With AM05, we obtain for B₆N₅P [Cm] (+2% biaxial strain in the (010) plane) a theoretical smallest direct gap of 1.858 eV. Calculations on Na₄FeO₃ [Cc] with r²SCAN yield an electron effective mass of 0.48 electron masses. With LDA, we obtain for AlN (aluminum nitride) [P6₃/mmc] an electron effective mass of 0.29 electron masses. Calculations on Hf₂CH [R3̄m] with r²SCAN yield a theoretical band gap of 0.00 eV. With LDA, we obtain for ordered W₀.₅Mo₀.₅Si₂ [Cmmm] (+3% biaxial strain in the (100) plane, other dimensions held) a mean distance to the nearest neighbour of 2.603 Å, a shortest distance from W to its first shell of neighbours of 2.603 Å and a longest distance from W to its first shell of neighbours of 2.693 Å. Calculations on Pb2TiZrO6 [P4/mmm] with r²SCAN yield a formation energy of -2.58 eV per atom. Calculations on CoZnO₂ [P3m1] (spins alternating (0001) planes) with GGA-PBEsol (remark: doubtful) yield a density of states within about 0.4 eV of the Fermi level of 0.507 states/eV per atom. Calculations on Li₄NiF₇ [F4̄3m] with SevenNet-0 (machine-learned potential) (remark: without LO-TO splitting) yield a highest zone-center phonon of 545 cm⁻¹.